beta-Ti3Au [Pm-3n], Ir substituting for Au, 1 in 8 by r2SCAN meta-GGA → substitution energy E_sub -0.93 eV
Ca2Ag3In2 [C2/m] by DFT (PBEsol) → near-Fermi-level density of states (DOS, window half-width ≈ 0.2 eV) 0.520 states/eV per atom
Hf3Pd4 [R-3], neutral hafnium-on-palladium antisite defect (Hf_Pd) (14-fold site), 28-atom cell, Hf-rich by HSE06 hybrid DFT (remark: doubtful: it includes the strain energy of another functional's geometry) → formation energy 1.06 eV
AlB2-type YbB2, gallium replacing boron (Ga_B), 1 in 36 by DFT (PBEsol) (remark: doubtful) → near-Fermi-level density of states (DOS, window half-width ≈ 0.4 eV) 2.969 states/eV per atom
TiNbGe [I4/mmm] by PET-OMAD-S (machine-learned potential) → E_form -0.56 eV atom⁻¹
Tl2HSBr, (100)-oriented film, about 12 Å thick (on the ordered crystal's own axes) by DFT (PBEsol) → valence band maximum below the vacuum level 4.88 eV
(101) SrRuPF surface [P4/nmm], 14.5 Å film by DFT-LDA → electron work function 4.19 eV
In2Ga4AlAs7 [R3m], neutral indium-on-aluminum antisite defect (In_Al), 56-atom cell by HSE06 hybrid DFT → mean outward relaxation of the nearest neighbours around the defect 0.122 Å, largest displacement of a host atom 0.142 Å
NaAlPo2 [I4/mcm] by DFT (PBEsol) → E_form -0.44 eV atom⁻¹
Hf2ZrTaS8 [P2/m], neutral S vacancy (site 4 of 4), 24-atom cell, from the pure elements by GAM (remark: doubtful: it includes the strain energy of another functional's geometry) → formation energy 1.75 eV
(100) Ga2BN3 surface [Imm2], 4.4 Å film by HSE06 hybrid DFT → calculated bandgap energy 2.31 eV
Hf3NbAl2 [P-3m1], Zr substituting for Hf (11-fold site), 1 in 18 by r2SCAN meta-GGA → unit-cell parameter a 4.800 Å, cell parameter along the c axis 5.738 Å, mean distance between the dopant and its 11 nearest neighbours 2.994 Å, change in average atomic volume 0.159 %